DFT results

ordered CuIn₀.₂₅Ga₀.₂₅Al₀.₅S₂ (space group Amm2) / revM06 (remark: doubtful: it includes the strain energy of another functional's geometry) / excess enthalpy over a mechanical mixture of I4̄2m Cu₂InAlS₄ and I4̄2m Cu₂GaAlS₄ 4.956 meV atom⁻¹
Na₂Cu₂ZrS₄(010) slab (space group C2/m), thickness t = 7.4 Å / SCAN+rVV10 / calculated Eg (direct) 1.690 eV